α-cristobalite SiO2(101) with 4.9 single silanols per nm², adsorbed product of the step Zn-O-H* + HfCl4 → Zn-O-HfCl3* + HCl (earlier: ZnMe2 binds at O-H and loses Me as CH4, then H2O replaces the grafted group's Me with OH, releasing CH4), coverage 0.61 per nm² by r2SCAN on r2SCAN+rVV10 geometries (remark: the product may have lower forms) => vacuum-level shift upon adsorption (vs. the adsorbate-free surface) 0.16 eV
Si(100)-(2×1), with one Cl on each dimer atom, reacted RuO4 (split into Ru (on Si) and 4 × O (on Si)), coverage 0.85 per nm² by r2SCAN on r2SCAN+rVV10 geometries (remark: other products may be lower) => vacuum-level shift upon adsorption (vs. the adsorbate-free surface) -0.38 eV
bare β-Si3N4 (0001) surface, intact adsorbed acetic acid, adsorbed at an areal density of 0.67/nm² by r2SCAN on r2SCAN+rVV10 geometries (remark: the surface is metastable, as it has a lower form; at best metastable, as a reacted form is lower) => vacuum-level shift upon adsorption (vs. the adsorbate-free surface) -0.08 eV
bare α-Al2O3(0001), intact adsorbed acetic acid, coverage 0.73 per nm² by r2SCAN on r2SCAN+rVV10 geometries (remark: at best metastable, as a reacted form is lower) => vacuum-level shift upon adsorption (vs. the adsorbate-free surface) -0.75 eV
amorphous HfO2 surface with OH at an areal density of 6.7 nm⁻², intact adsorbed WF6, adsorbed at an areal density of 0.84/nm² by r2SCAN on r2SCAN+rVV10 geometries (remark: one small patch, and a learned potential made the glass; partly dissociated, with a bond stretched by over 18%; a bond of the surface opens) => vacuum-level shift upon adsorption (vs. the adsorbate-free surface) 0.81 eV